Simulation summary

[MEAM (force field)] V5Ni (space group Cmmm): lowest optical phonon at the zone centre (negative if imaginary) = 124.9 cm⁻¹
[GGA-PBEsol] Pd2 Sc2 Sn1 (space group R-3m): lowest optical phonon at the zone centre (negative if imaginary) = 78.08 cm⁻¹
[GGA-PBEsol] Ag6Al (space group C2/m): lowest optical phonon at the zone centre (negative if imaginary) = 66.06 cm⁻¹
[GGA-PBEsol] As2 Co1 La1 Ni1 (space group I-4m2): lowest optical phonon at the zone centre (negative if imaginary) = 37.80 cm⁻¹
[PET-OMAD-S (machine-learned potential)] Pt4 Ru1 W5 (space group P4/mmm): lowest optical phonon at the zone centre (negative if imaginary) = 47.22 cm⁻¹
[GGA-PBEsol] Ga2 Ir1 Sc1 (space group Cmcm): lowest optical phonon at the zone centre (negative if imaginary) = 65.00 cm⁻¹
[GGA-PBEsol] HfPdCu (space group I4mm): lowest optical phonon at the zone centre (negative if imaginary) = 140.7 cm⁻¹
[GGA-PBEsol] ordered Sr2.5Ca0.5Zn2 (space group P4/mmm): lowest optical phonon at the zone centre (negative if imaginary) = 31.44 cm⁻¹
[PET-OMat-S (machine-learned potential)] Cr5 Mn1 (space group C2/m): lowest optical phonon at the zone centre (negative if imaginary) = 149.8 cm⁻¹
[SevenNet-l3i5 (machine-learned potential)] Ag2 Mg6 Pt1 (space group P-3m1): lowest optical phonon at the zone centre (negative if imaginary) = -25.93 cm⁻¹
[rVV10] Ge1 Nb1 Te4 (space group Cmc21): lowest optical phonon at the zone centre (negative if imaginary) = -26.41 cm⁻¹
[MACE-MPA-0 (machine-learned potential)] Ir1 Ni5 (space group P-62m): lowest optical phonon at the zone centre (negative if imaginary) = 125.8 cm⁻¹
[GGA-PBEsol] Ca1 Ru1 Sn1 (space group P4/nmm): lowest optical phonon at the zone centre (negative if imaginary) = 91.68 cm⁻¹
[GGA-PBEsol] LaSc5Al4 (space group P4/mmm): lowest optical phonon at the zone centre (negative if imaginary) = 70.60 cm⁻¹
[GGA-PBEsol] As4 Ga4 S1 Zn1 (space group R3m): lowest optical phonon at the zone centre (negative if imaginary) = 42.29 cm⁻¹
[GGA-PBEsol] N2 Ta1 Y1 (space group P63/mmc): lowest optical phonon at the zone centre (negative if imaginary) = 99.04 cm⁻¹